DFT results

Formula, Space group, Case, Method, Remark, Result
CuHg2GaTeS3, #8, -, PBEsol, -, mixing energy relative to CuHg2GaS4 and CuHg2GaTe4 in the I-42m structure 22.48 meV/atom
hafnium cobalt silicide (Hf3Co4Si4), #71, -, HSE06, -, density of states within about 0.4 eV of the Fermi energy 0.410 states/eV per atom
yttrium nickel silicide (Y6NiSi2), #189, -, OFR2, -, density of states within about 0.4 eV of the Fermi energy 1.238 states/eV per atom
HfZr2TiS2O6, #5, -, HSE06, doubtful: the cell and its end members may not have kept one structure, mixing energy relative to HfZr2TiO8 and HfZr2TiS8 in the C222 structure 232.2 meV/atom
YCu3Ga2, P63/mmc, "neutral Cu vacancy (12-fold site), 36-atom cell, from the pure elements", r2SCAN+SOC, -, formation enthalpy 1.25 eV
Ba2Cd2As3, C2/m, "Al substituting for Cd (site 2 of 2), 1 in 12", N12, doubtful: it includes the strain energy of another functional's geometry, substitution energy E_sub 0.17 eV
intermetallic LaAu2In (10-10) surface, #194, t_film = 12.5 Å, r2SCAN, -, surface energy 1.08 J/m²
UI2O8, #14, "S substitutional on O (S_O) (site 2 of 4), on 1 of 32 sublattice sites", HSE06, doubtful: it includes the strain energy of another functional's geometry, substitution energy E_sub 3.70 eV
LiNbO3-type ZnPbO3, -, "neutral Pb vacancy (V_Pb), 40-atom supercell", MS0, -, calculated E_LUMO − E_HOMO 0.000 eV
indium gallium aluminum phosphide (InGa4AlP6), #25, "neutral antisite Al on the Ga sublattice (Al_Ga) (site 4 of 4), 24-atom supercell", r2SCAN, -, average outward displacement of the defect's nearest neighbors 0.001 Å; largest displacement of a host atom 0.004 Å
magnesium germanide (Mg3Ge2), #96, "(100) face, t_film = 8.0 Å", rMS-RPBEl, doubtful: it includes the strain energy of another functional's geometry, surface energy 0.63 J/m²
thorium nitride fluoride (10-10) surface, #166, t_film = 4.6 Å, r2SCAN, -, CBM depth below vacuum 2.42 eV